Computed values

We ran r2SCAN on Al1 Ir1 Sc2 (No. 123) and found that its permittivity at 633 nm (ε1) is 1.9 and its permittivity at 633 nm (ε2) is 25.